We ran r²SCAN on MgSiO3 in R3c (-1.2% biaxial strain in the (0001) plane) and found that its average electron effective mass is 0.44 m_0.
We ran LDA on ordered AlIn$_{0.5}$Ga$_{0.5}$O$_3$ in P$\bar{3}$m1 (fixed Sc$_2$InGaO$_6$ cell) and found that its average electron effective mass is 0.22 m_0.